Calculated properties

CaF2 (Fm-3m), -1% uniaxial strain along [111]
functional: DFT-LDA
calculated direct band gap: 7.203 eV
measured: unstrained CaF2 (fluorite, Fm-3m): smallest direct gap 11.7 eV (single crystal, Γ15-Γ1 interband transition, above exciton peak, reflection spectra)

Hf3In (No. 194)
functional: MACE-MPA-0 (machine-learned potential)
incompressibility: 112 GPa

MnAgCuAl (No. 216)
functional: DFT (PBEsol)
formation enthalpy: 0.02 eV atom⁻¹

CaRhO6Br (P312)
functional: HSE06 hybrid DFT
V/N: 12.2 Å³ per atom

GaAl4B3Sb8 (No. 8)
functional: r2SCAN meta-GGA
formation enthalpy: 0.13 eV atom⁻¹

RuRh8 (I4/mmm), +2% biaxial strain in the (001) plane
functional: r2SCAN meta-GGA
strain along the (001) plane normal: -1.714 %

Pb2SnSiP4 (No. 82)
functional: DFT (PBEsol)
formation enthalpy: 0.07 eV atom⁻¹

YHfTaO6 (No. 163)
functional: SevenNet-l3i5 (machine-learned potential)
G_H: 71.53 GPa
Hill-averaged Young's modulus: 184.7 GPa
elastic constant C11: 301.1 GPa
elastic constant C12: 139.6 GPa
elastic constant C13: 95.92 GPa
elastic constant C33: 156.2 GPa

Lu6Zn4CdSi (No. 65)
functional: r2SCAN meta-GGA
V/N: 21.0 Å³ per atom

C14H14N4O4 (P-1), +3% biaxial strain in the (001) plane, other dimensions held
functional: DD-r2SCANH
calculated band-gap energy: 5.00 eV

Y2Ag2Al3 (No. 12)
functional: DFT (PBEsol)
V/N: 20.0 Å³ per atom

rock-salt TaC (Fm-3m), +0.8% uniaxial strain along [110]
functional: HSE06 hybrid DFT
calculated band-gap energy: 0.00 eV

LiFeBr2I2 (No. 5)
functional: HSE06 hybrid DFT
magnetization M: 0.00 μB/atom

Ag5Au2 (No. 139)
functional: HSE06 hybrid DFT
near-Fermi-level density of states (DOS, window half-width ≈ 0.2 eV): 0.243 states/eV per atom

Y2NiGe3 (No. 191)
functional: vdW-DF-cx
calculated band-gap energy: 0.00 eV

C20H16 (No. 2)
functional: r2SCAN+D3(BJ)
remark: doubtful: the cell isn't fully relaxed
calculated direct band gap: 3.045 eV